1. Si (Fd-3m), under a constant hydrostatic pressure of 8 GPa, in tension along [111], other stresses relaxed, stress and strain counted from the hydrostatic state: r2SCAN meta-GGA min. Si-Si distance at max. stress (neighbors defined at zero strain) 2.33 Å, max. Si-Si interatomic distance at max. stress (zero-strain neighbor list) 2.73 Å
2. single Rh adatom at an A-type step on Rh(111) with Mn in every other edge site: DFT (PBEsol) (remark: the adatom is metastable, as it's lower once it enters or rearranges the surface; the added element's arrangement is assumed) step-foot site energy referenced to the terrace -1.268 eV
3. the reaction SiCl2F2* → SiCl2F* + F* on Si-terminated PtSi(011) (axes b < a < c): optB88-vdW//rev-vdW-DF2 (remark: the same calculation in rev-vdW-DF2 missed its lab check) reaction barrier measured from the adsorbed reactant 0.84 eV, energy of the activated complex relative to the reactant in the gas phase 0.41 eV
4. dissociation of adsorbed Al(CH₃O)I into Al(CH₃O)* and I* on Al-terminated Al₃Ta(110): harmonic transition-state theory on RPBE//rev-vdW-DF2 (remark: the surface itself rearranges; a lower minimum than the products' lies just after the saddle) log10 of the backward rate constant in site⁻¹ s⁻¹ at 300 °C and unit coverages 10.5
5. the reaction MoO(OH)I2* + H* → MoOI2* + H2O* on Mo(111): harmonic transition-state theory on RPBE//rev-vdW-DF2 (remark: a bond is so stretched that an adsorbate may be little more than its pieces; the barrier may be far too high, as the path may not begin at the reactant's lowest pose; probably too high; only an estimate, as no saddle converged) log10 of the backward rate constant in site⁻¹ s⁻¹ at 300 °C and unit coverages 0.6
6. amorphous SiO₂ surface with an OH density of 4.1 nm⁻², reaction O-H* + HfCl4 → O-HfCl3* + HCl at a full inhibitor layer of 2,2,6,6-tetramethyl-3,5-heptanedione (enol) (bound by Hthd + OH* → C11H19O2* + H2O; 1.4 per nm²), A = 1.45 nm², P = 10 Pa: transition-state theory on r2SCAN+rVV10 (remark: not checked against measurements; a higher saddle may lie on the way; an unconfirmed saddle; one patch of a glass that a learned potential made; the reference layer relaxed to a lower form; the slab has a lower form; with estimated vibrations) base-10 logarithm of the per-site net rate in s⁻¹ at 150 °C, assuming no competing reactions 3.2, base-10 logarithm of the per-site net rate in s⁻¹ at 250 °C, assuming no competing reactions 2.4, base-10 logarithm of the per-site net rate in s⁻¹ at 350 °C, assuming no competing reactions 1.9
7. the aqueous equilibrium [TaO(OH)3(H2O)2] + HSO4⁻ + H⁺ ⇌ [Ta(SO4)(OH)3(H2O)2] + H2O, ligand, in any protonation state: sulfate: PBE0-D3(BJ)/SMD//B3LYP-D4 with 12 explicit outer waters (remark: not checked against measurements, and ωB97M-V/SMD's mean absolute error on binding constants is 1.8 log units) log K value for the reaction at 25 °C 4.3
8. a single Mo adatom at an A step (with a square microfacet) of Ir(111): transition-state theory on r2SCAN+rVV10 (remark: this method missed its lab check on barriers; the prefactor is assumed, and may be tenfold off) exchange rate per path for step descent at 25 °C 350 s⁻¹, exchange rate per path for step descent at 100 °C 36000 s⁻¹, exchange rate per path for step descent at 250 °C 7.2e+06 s⁻¹, exchange rate per path for step descent at 400 °C 1.4e+08 s⁻¹
9. bare W(110) surface, reaction HfCp2Me2 → Hf(C5H5)2Me* + Me* (HfCp2Me2 = bis(cyclopentadienyl)dimethylhafnium) at a full inhibitor layer of (dimethylamino)trimethylsilane (bound by SiMe3(NMe2) → SiC5H14N* + ½ H2; 2.0 per nm²), lateral cell area: 1.48 nm²: r2SCAN+rVV10 (remark: not checked against measurements; a product has no bond to the surface, and might desorb; the inhibitors move aside, over an unknown barrier) final-state energy with products adsorbed, relative to reactants at infinite separation -0.04 eV
10. Ca₅Ir (Pnma), geometry optimized at the r²SCAN level, axis convention c < a < b: LAK + Boltzmann transport with a constant mean free path (remark: not checked against measurements) relative resistivity change in a transverse magnetic field (orbital effect, averaged over three axes, B times mean free path of 100 T nm) 7.0 %, relative resistivity change in a transverse magnetic field (orbital effect, averaged over three axes, B times mean free path of 1000 T nm) 110 %, orbital LMR at B × MFP = 100 T nm (mean of three axes) 4.5 %, orbital LMR at B × MFP = 1000 T nm (mean of three axes) 49 %
11. the reaction CCCHCO* → CHCC* + CO* on Si-terminated CoSi2(111): rev-vdW-DF2 (remark: this method missed its lab check) reaction barrier measured from the adsorbed reactant 1.04 eV
12. 180° DW on (100) in o-HfO₂ (Pca21), tetragonal pattern retained, polar layers in registry, ε_a = 0% and ε_b = +3% normal to the polar axis: DFT (PBEsol) (remark: not checked against measurements) E_DW 183.7 mJ/m², wall-migration barrier for the entire wall advancing one step, each O staying in its own cation tetrahedron 132.4 mJ/m², polarization step across the wall, oxygen staying in its cation tetrahedron 100.6 μC cm⁻²